First-principles data

* germanium oxide, (001) surface slab, about 11 Å thick, with Se for the outermost O: PBE0@PBE calculated band gap 3.12 eV